At the r2SCAN+rVV10 level, NbMoTe$_4$ [P$\bar{3}$m1, trigonal] (under biaxial strain of +1% in the (0001) plane) shows a lattice constant a of 3.653 Å, a lattice constant c of 27.93 Å, a density of 7.195 g/cm³, a mean distance to the nearest neighbour of 2.770 Å, a shortest distance from Te to its first shell of neighbours of 2.745 Å and a longest distance from Te to its first shell of neighbours of 2.796 Å.